We ran r²SCAN+rVV10 on Sn-doped γ-InSe (space group R3m), 6.25% Sn on the In sublattice, 1.1×10²¹ cm⁻³ (bulk layered crystal, periodic array of neutral dopants, site beside 3 Se and 1 In (in its layer's upper half, along z), at the undoped r2SCAN+rVV10 lattice, site symmetry 3m) (remark: not checked against measurements; another form is close in energy, and other methods may prefer it) and found that its average bond length around Sn is 2.765 angstrom, its shortest distance from Sn to an atom in its first coordination shell is 2.691 angstrom, its longest bond length around Sn is 2.988 angstrom, its Sn off-center displacement is 0.18 angstrom, its ⟨d_NN⟩ of the replaced atom in the pure host is 2.680 angstrom and its average linear lattice strain if the cell were allowed to relax is 0.253 %.